DFT-PBEsol gives a nickel substitutional on lithium in LiBa2RuO6 (No. 225) (on 1 of 4 sublattice sites) an average DOS within approximately ±0.4 eV of the Fermi level of 0.516 states/eV per atom, a spin polarisation in the vicinity of the Fermi level of 15.85 %, a total spin magnetic moment of the cell of 4.404 μB and a maximum site-projected spin moment of 1.651 μB.